First-principles data

| Formula | Case | Theory | Remark | Quadrupole coupling C_Q of ⁶⁷Zn [MHz] |
|---|---|---|---|---|
| low-density a-InGaZnO4 model with ρ = 5.24 g·cm⁻³ | Zn atom (bonded to 4 O; 2.49 Å from the defect) at interstitial H (charge -1; as a hydroxyl; nearest metals Zn at 2.5 Å, Ga at 2.7 Å, In at 2.9 Å, Ga at 3.3 Å and Ga at 3.6 Å) | LAK on r²SCAN geometries | such values missed their lab check; a learned potential made the glass; metals trap two of the electrons, and in HSE06 such forms are almost never as stable as charge +1; includes a lasting rearrangement of the glass | 24.6 |